Computed values

According to r2SCAN, SrNi2Si2 (space group I4/mmm, #139) (-1.2% biaxial strain in the (001) plane) (remark: without LO-TO splitting) has a top zone-centre optical mode of 364 cm^-1.
At the SevenNet-l3i5 (machine-learned potential) level, CsClF6 (space group R-3, #148) shows a mean atomic volume of 18.8 A^3/atom.
According to rVV10, AuGaSSe (space group Cm) has a ρ of 6.561 g/cm3, a mean distance to the closest neighbouring atom of 2.406 Å, a unit-cell edge length a of 13.44 Å, a b lattice parameter of 4.001 Å, a length of lattice vector c of 7.187 Å and a lattice parameter β (conventional cell) of 98.36 degrees.
According to LAK, MgTi (space group Cmme, #67) (remark: doubtful: it includes the strain energy of another functional's geometry) has a formation enthalpy of 0.02 eV/atom.
At the SevenNet-l3i5 (machine-learned potential) level, NbMoRu (space group P4/nmm, #129) shows a formation enthalpy of -0.10 eV/atom.
At the HSE06 level, Ag2ZnBr4 (space group I-4) (on the lattice of Ag2ZnCl4) shows a calculated minimum vertical band gap of 3.311 eV.
At the HSE06 level, In4RhCu (space group I422, #97) shows a calculated E_gap of 0.00 eV.
At the PET-MAD-S 1.6 (machine-learned potential) level, orthorhombic LaInO3 (space group Pnma) (-2.25% uniaxial strain along [100], other dimensions held) shows a strain energy of 5.288 meV atom⁻¹ and a σ (uniaxial, tension positive) of -5.396 GPa.
According to HSE06, Y2MnFe3Al4C2 (space group Fmmm, #69) has a density of states N(E) averaged over approximately EF ± 0.4 eV of 0.318 states/eV per atom.
According to AK13, CaCuBiTe3 (space group P21/m, #11) has a calculated minimum vertical band gap of 1.057 eV.
At the HSE06 level, BaRuRhP2 (space group I-4m2) shows a frequency of the lowest Γ-point optical mode (negative values denote imaginary frequencies) of 76.21 cm^-1.
At the r2SCAN+rVV10 level, Pd3HgO6 (space group Cmmm) shows a formation enthalpy of -0.60 eV/atom.